Calculated properties

Crystal & System & Method & Remark & Result \\
\hline
gaseous Ru(OH)2 & name: dihydroxoruthenium & G0W0@ωB97X-D3(BJ)//ωB97X-D3(BJ) & not checked against measurements & electron binding energy of occupied level 19, numbered downward from the highest with degenerate levels taken together 30.2 eV \\
gaseous Si(OMe)3(acac) & name: (acetylacetonato)trimethoxysilane & G0W0@ωB97X-D3(BJ)//ωB97X-D3(BJ) & - & electron binding energy of occupied level 19, numbered downward from the highest with degenerate levels taken together 17.6 eV; electron binding energy of occupied level 20, numbered downward from the highest with degenerate levels taken together 19.5 eV; electron binding energy of occupied level 21, numbered downward from the highest with degenerate levels taken together 20.0 eV \\
gaseous Mo(PhEt)(CO)3 & name: tricarbonyl(ethylbenzene)molybdenum & G0W0@ωB97X-D3(BJ)//ωB97X-D3(BJ) & not checked against measurements & electron binding energy of occupied level 19, numbered downward from the highest with degenerate levels taken together 17.9 eV; electron binding energy of occupied level 20, numbered downward from the highest with degenerate levels taken together 19.8 eV; electron binding energy of occupied level 21, numbered downward from the highest with degenerate levels taken together 20.6 eV; electron binding energy of occupied level 22, numbered downward from the highest with degenerate levels taken together 21.3 eV; electron binding energy of occupied level 23, numbered downward from the highest with degenerate levels taken together 23.9 eV; electron binding energy of occupied level 24, numbered downward from the highest with degenerate levels taken together 24.5 eV \\
gaseous NiH(dmap) & name: (1-dimethylamino-2-propoxo)hydridonickel & G0W0@ωB97X-D3(BJ)//ωB97X-D3(BJ) & not checked against measurements & electron binding energy of occupied level 19, numbered downward from the highest with degenerate levels taken together 13.3 eV; electron binding energy of occupied level 20, numbered downward from the highest with degenerate levels taken together 13.3 eV; electron binding energy of occupied level 21, numbered downward from the highest with degenerate levels taken together 13.4 eV; electron binding energy of occupied level 22, numbered downward from the highest with degenerate levels taken together 13.6 eV; electron binding energy of occupied level 23, numbered downward from the highest with degenerate levels taken together 13.9 eV; electron binding energy of occupied level 24, numbered downward from the highest with degenerate levels taken together 13.9 eV \\
gaseous RhCp2 & name: bis(cyclopentadienyl)rhodium & G0W0@ωB97X-D3(BJ)//ωB97X-D3(BJ) & not checked against measurements & electron binding energy of occupied level 19, numbered downward from the highest with degenerate levels taken together 26.8 eV \\
gaseous VPhCl3 & name: trichloro(phenyl)vanadium & G0W0@ωB97X-D3(BJ)//ωB97X-D3(BJ) & not checked against measurements & electron binding energy of occupied level 19, numbered downward from the highest with degenerate levels taken together 17.6 eV; electron binding energy of occupied level 20, numbered downward from the highest with degenerate levels taken together 19.7 eV; electron binding energy of occupied level 21, numbered downward from the highest with degenerate levels taken together 20.1 eV; electron binding energy of occupied level 22, numbered downward from the highest with degenerate levels taken together 23.9 eV; electron binding energy of occupied level 23, numbered downward from the highest with degenerate levels taken together 24.7 eV; electron binding energy of occupied level 24, numbered downward from the highest with degenerate levels taken together 26.7 eV \\
gaseous WCl5(py) & name: pentachloro(pyridine)tungsten & G0W0@ωB97X-D3(BJ)//ωB97X-D3(BJ) & not checked against measurements & electron binding energy of occupied level 19, numbered downward from the highest with degenerate levels taken together 17.2 eV; electron binding energy of occupied level 20, numbered downward from the highest with degenerate levels taken together 17.4 eV; electron binding energy of occupied level 21, numbered downward from the highest with degenerate levels taken together 18.9 eV; electron binding energy of occupied level 22, numbered downward from the highest with degenerate levels taken together 21.7 eV; electron binding energy of occupied level 23, numbered downward from the highest with degenerate levels taken together 24.1 eV; electron binding energy of occupied level 24, numbered downward from the highest with degenerate levels taken together 24.5 eV \\
gaseous SnH(NMe2)2 & name: bis(dimethylamido)hydridotin & G0W0@ωB97X-D3(BJ)//ωB97X-D3(BJ) & not checked against measurements & electron binding energy of occupied level 19, numbered downward from the highest with degenerate levels taken together 22.7 eV; electron binding energy of occupied level 20, numbered downward from the highest with degenerate levels taken together 27.2 eV \\
gaseous Mo(iPr)F5 & name: pentafluoro(isopropyl)molybdenum & G0W0@ωB97X-D3(BJ)//ωB97X-D3(BJ) & not checked against measurements & electron binding energy of occupied level 19, numbered downward from the highest with degenerate levels taken together 25.9 eV; electron binding energy of occupied level 20, numbered downward from the highest with degenerate levels taken together 35.9 eV; electron binding energy of occupied level 21, numbered downward from the highest with degenerate levels taken together 36.6 eV \\
gaseous NC4H8 & name: the neutral radical of the pyrrolidino ligand & G0W0@ωB97X-D3(BJ)//ωB97X-D3(BJ) & not checked against measurements & electron binding energy of occupied level 19, numbered downward from the highest with degenerate levels taken together 27.9 eV; electron binding energy of occupied level 20, numbered downward from the highest with degenerate levels taken together 28.5 eV \\
gaseous SiCl3(OPh) & name: trichloro(phenoxy)silane & G0W0@ωB97X-D3(BJ)//ωB97X-D3(BJ) & - & electron binding energy of occupied level 19, numbered downward from the highest with degenerate levels taken together 17.3 eV; electron binding energy of occupied level 20, numbered downward from the highest with degenerate levels taken together 18.6 eV \\
gaseous MoCl2(OMe) & name: dichloro(methoxo)molybdenum & G0W0@ωB97X-D3(BJ)//ωB97X-D3(BJ) & not checked against measurements & electron binding energy of occupied level 19, numbered downward from the highest with degenerate levels taken together 22.9 eV; electron binding energy of occupied level 20, numbered downward from the highest with degenerate levels taken together 24.4 eV; electron binding energy of occupied level 21, numbered downward from the highest with degenerate levels taken together 31.2 eV \\
gaseous W(CO)4(SMe2) & name: tetracarbonyl(dimethyl sulfide)tungsten & G0W0@ωB97X-D3(BJ)//ωB97X-D3(BJ) & not checked against measurements & electron binding energy of occupied level 19, numbered downward from the highest with degenerate levels taken together 18.2 eV; electron binding energy of occupied level 20, numbered downward from the highest with degenerate levels taken together 18.6 eV; electron binding energy of occupied level 21, numbered downward from the highest with degenerate levels taken together 20.8 eV; electron binding energy of occupied level 22, numbered downward from the highest with degenerate levels taken together 23.8 eV; electron binding energy of occupied level 23, numbered downward from the highest with degenerate levels taken together 26.2 eV; electron binding energy of occupied level 24, numbered downward from the highest with degenerate levels taken together 33.1 eV \\
gaseous Ru(allyl)2(CO) & name: bis(allyl)(carbonyl)ruthenium & G0W0@ωB97X-D3(BJ)//ωB97X-D3(BJ) & not checked against measurements & electron binding energy of occupied level 19, numbered downward from the highest with degenerate levels taken together 18.8 eV; electron binding energy of occupied level 20, numbered downward from the highest with degenerate levels taken together 21.7 eV; electron binding energy of occupied level 21, numbered downward from the highest with degenerate levels taken together 25.1 eV; electron binding energy of occupied level 22, numbered downward from the highest with degenerate levels taken together 33.7 eV \\
gaseous WCl5(NHMe2) & name: pentachloro(dimethylamine)tungsten & G0W0@ωB97X-D3(BJ)//ωB97X-D3(BJ) & not checked against measurements & electron binding energy of occupied level 19, numbered downward from the highest with degenerate levels taken together 16.5 eV; electron binding energy of occupied level 20, numbered downward from the highest with degenerate levels taken together 17.2 eV; electron binding energy of occupied level 21, numbered downward from the highest with degenerate levels taken together 18.3 eV; electron binding energy of occupied level 22, numbered downward from the highest with degenerate levels taken together 22.4 eV; electron binding energy of occupied level 23, numbered downward from the highest with degenerate levels taken together 24.0 eV; electron binding energy of occupied level 24, numbered downward from the highest with degenerate levels taken together 24.3 eV \\
gaseous 4-CF3C6H4NH2 & name: 4-(trifluoromethyl)aniline & G0W0@ωB97X-D3(BJ)//ωB97X-D3(BJ) & not checked against measurements & electron binding energy of occupied level 19, numbered downward from the highest with degenerate levels taken together 20.5 eV; electron binding energy of occupied level 20, numbered downward from the highest with degenerate levels taken together 20.6 eV; electron binding energy of occupied level 21, numbered downward from the highest with degenerate levels taken together 22.6 eV; electron binding energy of occupied level 22, numbered downward from the highest with degenerate levels taken together 24.0 eV; electron binding energy of occupied level 23, numbered downward from the highest with degenerate levels taken together 24.4 eV; electron binding energy of occupied level 24, numbered downward from the highest with degenerate levels taken together 26.7 eV \\
gaseous NbCl4(OiPr) & name: tetrachloro(isopropoxo)niobium & G0W0@ωB97X-D3(BJ)//ωB97X-D3(BJ) & not checked against measurements & electron binding energy of occupied level 19, numbered downward from the highest with degenerate levels taken together 24.7 eV; electron binding energy of occupied level 20, numbered downward from the highest with degenerate levels taken together 25.1 eV; electron binding energy of occupied level 21, numbered downward from the highest with degenerate levels taken together 25.2 eV; electron binding energy of occupied level 22, numbered downward from the highest with degenerate levels taken together 31.3 eV \\
gaseous Rh(hfac)(CO)2 & name: dicarbonyl(hexafluoroacetylacetonato)rhodium & G0W0@ωB97X-D3(BJ)//ωB97X-D3(BJ) & not checked against measurements & electron binding energy of occupied level 19, numbered downward from the highest with degenerate levels taken together 17.1 eV; electron binding energy of occupied level 20, numbered downward from the highest with degenerate levels taken together 17.8 eV; electron binding energy of occupied level 21, numbered downward from the highest with degenerate levels taken together 18.7 eV; electron binding energy of occupied level 22, numbered downward from the highest with degenerate levels taken together 18.7 eV; electron binding energy of occupied level 23, numbered downward from the highest with degenerate levels taken together 19.7 eV; electron binding energy of occupied level 24, numbered downward from the highest with degenerate levels taken together 20.1 eV \\
gaseous Rh(iPr-amd)(CO)2 & name: dicarbonyl(N,N'-diisopropylacetamidinato)rhodium & G0W0@ωB97X-D3(BJ)//ωB97X-D3(BJ) & not checked against measurements & electron binding energy of occupied level 19, numbered downward from the highest with degenerate levels taken together 15.7 eV; electron binding energy of occupied level 20, numbered downward from the highest with degenerate levels taken together 16.4 eV; electron binding energy of occupied level 21, numbered downward from the highest with degenerate levels taken together 16.8 eV; electron binding energy of occupied level 22, numbered downward from the highest with degenerate levels taken together 17.5 eV; electron binding energy of occupied level 23, numbered downward from the highest with degenerate levels taken together 18.8 eV; electron binding energy of occupied level 24, numbered downward from the highest with degenerate levels taken together 18.8 eV \\
gaseous RhCp(vtms) & name: (cyclopentadienyl)(vinyltrimethylsilane)rhodium & G0W0@ωB97X-D3(BJ)//ωB97X-D3(BJ) & not checked against measurements & electron binding energy of occupied level 19, numbered downward from the highest with degenerate levels taken together 17.6 eV; electron binding energy of occupied level 20, numbered downward from the highest with degenerate levels taken together 18.0 eV; electron binding energy of occupied level 21, numbered downward from the highest with degenerate levels taken together 18.5 eV; electron binding energy of occupied level 22, numbered downward from the highest with degenerate levels taken together 21.9 eV; electron binding energy of occupied level 23, numbered downward from the highest with degenerate levels taken together 22.5 eV; electron binding energy of occupied level 24, numbered downward from the highest with degenerate levels taken together 22.6 eV \\
gaseous CuF(vtms) & name: fluoro(vinyltrimethylsilane)copper & G0W0@ωB97X-D3(BJ)//ωB97X-D3(BJ) & not checked against measurements & electron binding energy of occupied level 19, numbered downward from the highest with degenerate levels taken together 20.1 eV; electron binding energy of occupied level 20, numbered downward from the highest with degenerate levels taken together 22.4 eV; electron binding energy of occupied level 21, numbered downward from the highest with degenerate levels taken together 23.3 eV; electron binding energy of occupied level 22, numbered downward from the highest with degenerate levels taken together 25.4 eV; electron binding energy of occupied level 23, numbered downward from the highest with degenerate levels taken together 32.6 eV \\
gaseous TiCp2Cl2 & name: dichlorobis(cyclopentadienyl)titanium & G0W0@ωB97X-D3(BJ)//ωB97X-D3(BJ) & not checked against measurements & electron binding energy of occupied level 19, numbered downward from the highest with degenerate levels taken together 27.6 eV \\
gaseous ZrCl3(Me-amd) & name: trichloro(N,N'-dimethylacetamidinato)zirconium & G0W0@ωB97X-D3(BJ)//ωB97X-D3(BJ) & not checked against measurements & electron binding energy of occupied level 19, numbered downward from the highest with degenerate levels taken together 23.8 eV; electron binding energy of occupied level 20, numbered downward from the highest with degenerate levels taken together 23.8 eV; electron binding energy of occupied level 21, numbered downward from the highest with degenerate levels taken together 24.0 eV; electron binding energy of occupied level 22, numbered downward from the highest with degenerate levels taken together 24.4 eV; electron binding energy of occupied level 23, numbered downward from the highest with degenerate levels taken together 27.4 eV; electron binding energy of occupied level 24, numbered downward from the highest with degenerate levels taken together 30.0 eV \\
gaseous CoCp(C2Me2)(CO) & name: (2-butyne)(carbonyl)(cyclopentadienyl)cobalt & G0W0@ωB97X-D3(BJ)//ωB97X-D3(BJ) & not checked against measurements & electron binding energy of occupied level 19, numbered downward from the highest with degenerate levels taken together 18.3 eV; electron binding energy of occupied level 20, numbered downward from the highest with degenerate levels taken together 21.7 eV; electron binding energy of occupied level 21, numbered downward from the highest with degenerate levels taken together 22.5 eV; electron binding energy of occupied level 22, numbered downward from the highest with degenerate levels taken together 23.5 eV; electron binding energy of occupied level 23, numbered downward from the highest with degenerate levels taken together 24.7 eV; electron binding energy of occupied level 24, numbered downward from the highest with degenerate levels taken together 27.0 eV \\
gaseous Ru(C6H6)2 & name: bis(benzene)ruthenium & G0W0@ωB97X-D3(BJ)//ωB97X-D3(BJ) & not checked against measurements & electron binding energy of occupied level 19, numbered downward from the highest with degenerate levels taken together 17.9 eV; electron binding energy of occupied level 20, numbered downward from the highest with degenerate levels taken together 18.4 eV; electron binding energy of occupied level 21, numbered downward from the highest with degenerate levels taken together 18.9 eV; electron binding energy of occupied level 22, numbered downward from the highest with degenerate levels taken together 20.0 eV; electron binding energy of occupied level 23, numbered downward from the highest with degenerate levels taken together 22.2 eV; electron binding energy of occupied level 24, numbered downward from the highest with degenerate levels taken together 23.0 eV \\
gaseous MoF5(NiPr2) & name: (diisopropylamido)pentafluoromolybdenum & G0W0@ωB97X-D3(BJ)//ωB97X-D3(BJ) & not checked against measurements & electron binding energy of occupied level 19, numbered downward from the highest with degenerate levels taken together 17.1 eV; electron binding energy of occupied level 20, numbered downward from the highest with degenerate levels taken together 17.7 eV; electron binding energy of occupied level 21, numbered downward from the highest with degenerate levels taken together 17.7 eV; electron binding energy of occupied level 22, numbered downward from the highest with degenerate levels taken together 19.3 eV; electron binding energy of occupied level 23, numbered downward from the highest with degenerate levels taken together 20.8 eV; electron binding energy of occupied level 24, numbered downward from the highest with degenerate levels taken together 23.1 eV \\